DFT results

* tetragonal ScMg₂Si₂ [No. 127], (101) facet: r2SCAN surface energy 1.01 J/m2
* cubic Th₃InN [No. 221], (211) facet: r2SCAN surface energy 1.28 J/m2